DFT results

DFT (PBEsol) predicts that tetragonal VNiGa in I4mm has an elastic Debye temperature of 456.2 K. PET-OMat-S (machine-learned potential) gives monoclinic Ba2Ge6Te7Se in Cm an elastic Debye temperature of 141.0 K. MACE-MPA-0 (machine-learned potential) gives Hf3TiAu4 in Fmm2 an elastic Debye temperature of 155.2 K. DFT (PBEsol) gives orthorhombic NaSr3Sb2H in Immm an elastic Debye temperature of 259.4 K. DFT (PBEsol) gives SrCa2Al in P4/mmm an elastic Debye temperature of 243.0 K. r2SCAN meta-GGA predicts that orthorhombic BaCaCdPAs in Cmc2_1 has an elastic Debye temperature of 270.5 K. DFT (PBEsol) gives monoclinic Ag2PdF4 in P2_1/c an elastic Debye temperature of 180.5 K. PET-OMat-S (machine-learned potential) predicts that Hf3Ru2NiGa2Al in Amm2 has an elastic Debye temperature of 300.1 K. r2SCAN meta-GGA predicts that Zr2Nb2C3 in C2/m has an elastic Debye temperature of 618.1 K. SevenNet-0 (machine-learned potential) predicts that monoclinic Ta4Pt4Si3Ge in Pm has an elastic Debye temperature of 106.9 K. MACE-MPA-0 (machine-learned potential) predicts that monoclinic Ag2In2SeTe3 in C2 has an elastic Debye temperature of 151.0 K. DFT (PBEsol) predicts that monoclinic Ir2Ni8Zn in C2/m has an elastic Debye temperature of 434.6 K. SevenNet-0 (machine-learned potential) predicts that orthorhombic CaAgCu2Ni2 in Imm2 has an elastic Debye temperature of 305.6 K. DFT (PBEsol) predicts that orthorhombic Ca2ZrO4 in Pbam has an elastic Debye temperature of 575.4 K. HSE06 hybrid DFT predicts that K2TeI2Br2 in Fmmm has an elastic Debye temperature of 104.1 K. DFT (PBEsol) predicts that Y6N5F in C2/m has an elastic Debye temperature of 575.9 K. DFT (PBEsol) predicts that orthorhombic Ba6Mg5Ag in Cmmm has an elastic Debye temperature of 157.0 K. SevenNet-l3i5 (machine-learned potential) predicts that orthorhombic Ca2IrPtSn4 in Amm2 has an elastic Debye temperature of 153.3 K. PET-OMAD-S (machine-learned potential) predicts that Al2Nb2C3 in C2/m has an elastic Debye temperature of 577.2 K. MACE-MPA-0 (machine-learned potential) gives KRbSn2SO2 in C2/m an elastic Debye temperature of 189.6 K. DFT (PBEsol) gives tetragonal PdAuIn2 in P4/mmm an elastic Debye temperature of 147.3 K. DFT (PBEsol) gives MgZn2F6 in P-31m an elastic Debye temperature of 454.2 K. r2SCAN meta-GGA gives monoclinic CuAlSeS in Cc an elastic Debye temperature of 352.8 K. MACE-MPA-0 (machine-learned potential) predicts that monoclinic Si2S3O in C2 has an elastic Debye temperature of 376.6 K. DFT (PBEsol) predicts that tetragonal CaMgF4 in I4_1md has an elastic Debye temperature of 425.2 K. SevenNet-0 (machine-learned potential) predicts that monoclinic Ca3PbGe2O8 in C2 has an elastic Debye temperature of 353.8 K. HSE06 hybrid DFT gives tetragonal Zr2SiGeO8 in I-4m2 an elastic Debye temperature of 656.3 K. PET-OMat-S+D3(BJ) (machine-learned potential) predicts that BeCdSnSiP4 in I-4 has an elastic Debye temperature of 389.6 K. r2SCAN meta-GGA gives orthorhombic Tl2HgSe2 in Pbam an elastic Debye temperature of 79.41 K. DFT (PBEsol) predicts that orthorhombic IrGa2O6 in Pnnm has an elastic Debye temperature of 461.2 K. r2SCAN meta-GGA predicts that Cs2AcBiTe4 in P2/m has an elastic Debye temperature of 145.9 K. DFT (PBEsol) gives Ra2GeO4 in I4/mmm an elastic Debye temperature of 288.6 K.